First-principles data

Task: estimate the r²SCAN+rVV10//rev-vdW-DF2 result for the reaction Mo(N(CH3)2)N* → MoN* + N(CH3)2* on Mo/N-terminated β-Mo2N(001) (remark: this method puts whole depositions too far uphill).
Answer: energy change of the surface reaction, each species adsorbed on its own 0.85 eV

Task: estimate the rev-vdW-DF2 result for the bimolecular surface reaction of IrCl3 and BH2 adsorbates to IrCl2 and BH2Cl adsorbates on the (111) face of iridium (remark: this method puts whole depositions too far uphill; a bond is so stretched that an adsorbate may be little more than its pieces).
Answer: energy change of the surface reaction, each species adsorbed on its own -0.09 eV

Task: estimate the r²SCAN+rVV10 result for a C atom (in C6H16HfN2; bonded to 3 H and N; one of 2 alike) of the adsorbed product of the step O-H* + O-Hf(NEtMe)3* → (O)2Hf(NEtMe)2* + HNEtMe (earlier: Hf(NEtMe)4 binds at O-H and loses NEtMe as HNEtMe) on (101)-oriented α-cristobalite SiO2 with a single-silanol surface concentration of 4.9 × 10¹⁴ cm⁻² (coverage 0.61 per nm²) (remark: the product may have lower forms).
Answer: smallest bonded C–H distance 1.09 Å, longest C-H bond distance 1.10 Å, interatomic distance between bonded C and N atoms 1.46 Å and z coordinate relative to the highest non-hydrogen atom of the slab without adsorbate 3.0 Å

Q: What does r²SCAN+rVV10 give for an inhibitor layer of CF3C2H4SH (bound by CF3C2H4SH + OH* → C3H4SF3* + H2O) on amorphous Al2O3 with 7.2 OH per nm² (1.11 nm² cell) (remark: this method missed its lab check on layers' densities and losses; one patch of a glass that a learned potential made; the slab has a lower form)?
A: The ΔE_rxn per added molecule, 0 → 0.9 nm⁻² is -0.09 eV and the ΔE_rxn per added molecule, 0.9 → 1.8 nm⁻² is -0.12 eV.

Q: What does PBE0-D3(BJ)//ωB97X-D3(BJ) give for gaseous IrCl(CO)3 (name: tricarbonylchloroiridium) (remark: not checked against measurements)?
A: The ionisation energy (vertical) is 9.16 eV, the adiabatic ionisation energy is 9.04 eV, the EA_v is 1.45 eV, the adiabatic electron affinity E_ea is 1.70 eV and the anion vertical electron detachment energy (VEDE) is 1.92 eV.

Q: What does ωB97M-V/SMD//B3LYP-D4 give for the first intermediate in the aqueous cleavage of the Si-N bond of SiF3-N(SiH3)2 (a cluster model of silicon nitride) by HF with H3O⁺ (3 further explicit waters, etchant at 1 mol/L, its parts already together, associative path; at this point: adduct)?
A: The Wiberg index of the scissile Si–N bond to the leaving group is 0.77, the intrinsic atomic orbital partial charge on the central silicon atom is 1.99 e and the partial charge on the leaving nitrogen from intrinsic atomic orbital analysis is -1.33 e.

Q: What does ωB97X-D3(BJ) give for the gas-phase reaction HfCl4 + Si(CH3)(OSiH3)3 → Hf(CH3)Cl3 + SiCl(OSiH3)3 (second reactant: a molecular model of a methyl; surface modeled: a low-k organosilicate)?
A: The ΔS of reaction at 1 bar and 298 K is 43.2 J/(mol K) and the change in zero-point energy on reaction is -6.6 kJ mol⁻¹.

Task: estimate the HISS result for V_O + N near the interface of a-Al2O3 on a-InGaZnO4 (0.2 Å into the amorphous InGaZnO4 from interface 1) (remark: one site in one model; the glass itself may hold the carrier; includes a wider rearrangement of the stack; the same calculation in HSE06 missed its lab check).
Answer: defect level (+2/0) above E_V of a-InGaZnO4 2.91 eV and defect level (+2/-1) above E_V of a-InGaZnO4 2.91 eV

Q: What does ωB97X-D3(BJ) give for the gas-phase protolysis IrCl(CO)3 + HCOOH → Ir(HCOO)(CO)3 + HCl?
A: The ΔS of reaction at 1 bar and 298 K is -26.1 J/(mol K) and the change in zero-point energy on reaction is -10.9 kJ mol⁻¹.

Task: estimate the r²SCAN+rVV10//rev-vdW-DF2 result for decomposition of surface-bound C2H6 to C2H5* and H* on Ru/Si-terminated CsCl-type RuSi (110) (remark: not checked against measurements).
Answer: energy change of the surface reaction, each species adsorbed on its own 0.57 eV

Q: What does DFT-r2SCAN give for wurtzite ZnO with Cd on 25% of the cation sites (stress-free, one quasi-random Zn36Cd12O48 cell) (remark: the same calculation in r2SCAN+rVV10 missed its lab check)?
A: The ε_∞,⊥ is 4.95 and the optical dielectric constant along the c-axis is 4.97.

Q: What does r²SCAN ΔSCF on r²SCAN+rVV10 geometries give for a C atom (bonded to 3 H and Si; one of 3 alike) of gaseous hydroxytrimethylsilane (SiMe3(OH)) (isolated molecule)?
A: The C 1s binding energy (referenced to the vacuum level, calibrated to one measured line) is 289.89 eV, the C 1s CLS relative to C coordinated to 4 H in an isolated CH4 molecule is -0.96 eV, the initial-state contribution to the carbon 1s chemical shift from carbon with 4 bonded hydrogen neighbours in CH4 vapour is -0.17 eV and the final-state contribution to the C 1s core-level shift relative to C bonded to 4 H in gas-phase CH4 is -0.79 eV.

Task: estimate the transition-state theory on ωB97M-V//r²SCAN+rVV10 result for the reaction Ge-H* + GeH4 → Ge-GeH3* + H2 on dimerized (100) face of Si0.5Ge0.5 (2×1 reconstruction, every dimer atom singly H-terminated) (1.22 nm² cell, gas at 10 Pa) (remark: r2SCAN+rVV10 missed its lab check on sticking probabilities; one random arrangement of the alloy).
Answer: log10(net TOF / s⁻¹) at 150 °C, without competing reactions -23.6, log10(net TOF / s⁻¹) at 250 °C, without competing reactions -18.6, log10(net TOF / s⁻¹) at 350 °C, without competing reactions -15.2 and log10(net TOF / s⁻¹) at 450 °C, without competing reactions -12.7

Task: estimate the LC-ωPBE-D3(BJ)/SMD//B3LYP-D4 result for the aqueous cleavage of the Si-O bond of SiF3-OB(OH)3⁻ (a cluster model of borosilicate glass) by HF with H3O⁺ (3 further explicit waters, etchant at 1 mol/L, its parts already together, associative path) (remark: this method missed its lab check).
Answer: Gibbs energy change ΔG for forming the prereaction complex from the separated reactants at 25 °C -19.9 kJ mol⁻¹, relative Gibbs energy of TS1 (Si-F bond forming and H transfer, 25 °C, separated reactants taken as zero) 6.1 kJ mol⁻¹, free energy of intermediate 1 (adduct) at 25 °C with respect to the separated reactants -37.5 kJ mol⁻¹, Gibbs free energy change from the separated reactants to the second intermediate, an adduct, at 25 °C -22.2 kJ mol⁻¹, TS3 free energy referenced to the free reactants (Si-O bond making, 25 °C) -6.2 kJ mol⁻¹ and ΔG(separated reactants → adduct IM3) at 25 °C -42.0 kJ mol⁻¹

Task: estimate the scalar-relativistic PBE0 result for an isolated pair of neutral Mo and Te atoms (lowest electronic state found, relative to the separate atoms) (remark: not checked against measurements).
Answer: pair interaction energy at an interatomic distance of 0.8 Å 619.5 eV, pair interaction energy at an interatomic distance of 0.9 Å 391.3 eV, pair interaction energy at an interatomic distance of 1 Å 256.8 eV, pair interaction energy at an interatomic distance of 1.1 Å 171.3 eV, pair interaction energy at an interatomic distance of 1.2 Å 114.8 eV and pair interaction energy at an interatomic distance of 1.3 Å 77.16 eV

Q: What does DFT-r2SCAN give for an In atom (bonded to 6 O; to 5 O without the defect; 3.50 Å from the defect) at interstitial H (charge -1; as H on metal; nearest metals In at 1.8 Å, Zn at 2.3 Å, Zn at 2.6 Å, Zn at 2.7 Å and In at 3.2 Å) in non-crystalline In-Zn oxide of metal composition In:Zn = 1:1 (remark: not checked against measurements; a learned potential made the glass; usually not the lowest form at this charge; without the cell's charged background, about 0.2 eV higher per unit of positive charge; with the core hole its sign may differ)?
A: The initial-state contribution to the In 1s binding energy shift from the average over In atoms in the defect-free film is 0.11 eV and the change in the atom's initial-state In 1s binding energy on introducing the defect is -0.07 eV.

Q: What does harmonic transition-state theory on r²SCAN+rVV10//rev-vdW-DF2 give for Ta(NH3)I4* → Ta(NH2)I4* + H* on the N-terminated ε-TaN(10-11) surface (remark: the same calculation in rev-vdW-DF2 missed its lab check on barriers; only an estimate, as no saddle converged; further bonds break past the saddle)?
A: The log10(k_1/s⁻¹), forward step, T = 200 °C is 5.9, the log10(k_1/s⁻¹), forward step, T = 300 °C is 7.1, the log10(k_1/s⁻¹), forward step, T = 400 °C is 8.0 and the log10(k_rev/s⁻¹) at 300 °C, per site at unit coverages is -5.5.

Task: estimate the ωB97X-D3(BJ) result for the product complex of the gas-phase ligand exchange NbCl5 + AlH3 → NbHCl4 + AlH2Cl (singlet).
Answer: separation of the aluminum and chlorine atoms between which the reaction forms a bond 2.10 Å and Mayer bond order of the Al–Cl bond formed in the reaction 1.18

Q: What does HSE06 (partly with r²SCAN force constants) + T-matrix give for La on Al's site in zinc-blende AlAs (space group F-43m) (neutral) (remark: not checked against measurements; from a small supercell, whose images affect the defect strongly)?
A: The ν_res for phonon scattering is 1.1 THz.

Task: estimate the r²SCAN+rVV10 result for ClF3 adsorbed on hydroxylated monoclinic ZrO2(-111), with 4.5 bridging OH per nm² (coverage 0.75 per nm², intact) (remark: at best metastable, as a reacted form is lower in r2SCAN+rVV10).
Answer: Q_Bader(adsorbate), net -0.46 e and vacuum level shift upon adsorption 0.71 eV

Task: estimate the ωB97M-V without VV10//ωB97X-D3(BJ) result for gaseous GeClI3 (name: chlorotriiodogermane) (remark: not checked against measurements).
Answer: mean static electronic polarizability volume α′ 22.4 Å³

Task: estimate the r²SCAN on r²SCAN+rVV10 geometries result for an N atom (bonded to 2 H and C, and to Cu of the surface) of intact adsorbed MeNH2 on bare Cu(111) (coverage 1.14 per nm²).
Answer: net Bader charge of the nitrogen atom in the ground state -1.17 e, Bader atomic charge q(N) in the core-hole final state, hole charge counted -1.27 e and number of electrons gained by the adsorbate on core-hole formation from Bader analysis, which overestimates the charge transfer 0.44

Task: estimate the HSE06 on r²SCAN geometries result for 3C-SiC (space group F-43m) doped with 3.0×10²¹ cm⁻³ Ge occupying 6.25% of the C sites (periodic array of neutral dopants, at the undoped r2SCAN lattice, no spin-orbit coupling) (remark: not checked against measurements; the conduction band edge is ill-defined).
Answer: energy shift on doping of the lowest component of the split conduction band minimum -0.449 eV, spectral weight (split conduction band edge, lowest level) 31 %, energy of the second-lowest split conduction-band-edge level in the doped crystal relative to the undoped edge 0.102 eV and spectral weight of the first excited sublevel of the split conduction band minimum (CBM) 65 %

Task: estimate the DFT-r2SCAN result for hydrogen at an interstitial site adjacent to a carbon atom occupying a phosphorus lattice site in InP (charge 0, C3v symmetry, atom: the defect's H, with 1 C as neighbours).
Answer: largest wavenumber from the one-atom partial Hessian (rest of the lattice frozen) 2740 1/cm, middle principal Einstein frequency of the atom with the rest of the lattice held fixed 645 1/cm and Einstein-oscillator wavenumber ν̃_E for one atom vibrating along its axis of smallest force constant in an otherwise rigid lattice 644 1/cm

Task: estimate the rev-vdW-DF2 result for the reaction Ru(CH3NC(CH3)NCH2)(Me-amd)* → Ru(Me-amd)* + CH3NC(CH3)NCH2* on Al-terminated RuAl(100) (Me-amd: N,N'-dimethylacetamidinate) (remark: the barrier may be far too high, as the path may not begin at the reactant's lowest pose).
Answer: d(Ru–N) at the transition state for the bond being cleaved 3.14 Å, ν‡ (magnitude of the imaginary frequency, fixed slab) 48 1/cm, q_Bader(ads) at the TS -3.35 e and ΔE_ZPE‡ for the forward reaction -0.04 eV

Q: What does DFT-r2SCAN give for an O atom (bonded to 3 In; 2.94 Å from the defect) at interstitial H (charge -1; as H on metal; nearest metals Zn at 1.6 Å, Ga at 1.8 Å, In at 3.0 Å, Zn at 3.5 Å and In at 3.5 Å) in amorphous In-Ga-Zn-O (In:Ga:Zn = 2:1:2) (remark: not checked against measurements; a learned potential made the glass; usually not the lowest form at this charge; includes a lasting rearrangement of the glass; without the cell's charged background, about 0.2 eV higher per unit of positive charge; with the core hole its sign may differ)?
A: The initial-state contribution to the O 1s binding energy shift from the average over O atoms in the defect-free film is -0.31 eV and the change in the atom's initial-state O 1s binding energy on introducing the defect is 0.07 eV.

Task: estimate the DFT-r2SCAN result for C on Si's site next to N on Si's site in diamond cubic Si (space group Fd-3m) (charge -1, C3v symmetry, atom: the defect's C, with 3 Si as neighbours).
Answer: single-atom spring constant k_max along the stiffest direction with all other atoms clamped 22.8 eV/Å², on-site force constant along the intermediate principal axis (all other atoms fixed) 22.3 eV/Å² and smallest eigenvalue of the on-site force-constant matrix with all other atoms held fixed 4.89 eV/Å²

Task: estimate the rev-vdW-DF2//r²SCAN+rVV10 result for the removal of one surface atom as SiH4(g) on initially bare CoSi2(111), ending in a Si-Co-Si trilayer, after adsorbing 16.4 H per nm² (1.10 nm² cell) (remark: not checked against measurements; an upper bound).
Answer: E_rem, lowest value among the sites found, any ligands sourced from the surface 1.65 eV

Task: estimate the DFT-r2SCAN result for O interstitial in amorphous In-Ga-Zn-O (In:Ga:Zn = 1:2:1) (at a site where it rests at charge 0 as a peroxide ion, with O bonded to Zn at 2.00 Å, Zn at 2.03 Å, Zn at 2.14 Å, and O bonded to Ga at 2.03 Å) (remark: a learned potential made the glass; not checked against measurements, and a related check on crystals missed; the RPA puts such levels lower in energy; one site in one model).
Answer: (0/2−) CTL below the CBM 0.83 eV

Q: What does HSE06 on r²SCAN geometries give for a Ga atom (neighbours O at 1.81, 1.88, 1.90 and 1.95 Å; nearest metal Ga at 2.75 Å; 2.08 Å from the defect) at an O vacancy (charge +1; the missing O was bonded to 3 Ga; nearest metals Ga at 1.7 Å, Ga at 2.0 Å, Ga at 2.1 Å, Ga at 2.8 Å and Ga at 3.4 Å) in amorphous In-Ga-Zn oxide (In:Ga:Zn = 1:4:1) (remark: a learned potential made the glass; this form is never the stable one in HSE06)?
A: The l = 0 component of the spin population in the atom's PAW augmentation sphere is 0.004 electrons, the p-electron spin moment of the atom within its PAW sphere is 0.005 electrons and the d spin density integrated over the atom's PAW sphere is 0.005 electrons.

Q: What does r²SCAN+rVV10 on r²SCAN geometries give for an extra K atom in amorphous CaMgSi2O6 (charge 0, mean over cells) (remark: not checked against measurements; a learned potential made the glass; charge or spin leaves the guest in some cells)?
A: The E_m for migration 10 Å away from the lowest-energy site is 2.39 eV.

Q: What does DFT-r2SCAN give for a Ga atom (bonded to 4 O; 3.84 Å from the defect) at an O vacancy (charge 0; the missing O was bonded to 2 Ga and 2 Zn; nearest metals Ga at 1.6 Å, Ga at 1.7 Å, Zn at 2.6 Å, Zn at 2.8 Å and Zn at 3.3 Å) in non-crystalline Ga-Zn oxide of metal composition Ga:Zn = 1:2 (remark: not checked against measurements; a learned potential made the glass; includes a lasting rearrangement of the glass; with the core hole its sign may differ)?
A: The initial-state contribution to the Ga 1s binding energy shift from the average over Ga atoms in the defect-free film is -0.34 eV and the change in the atom's initial-state Ga 1s binding energy on introducing the defect is -0.44 eV.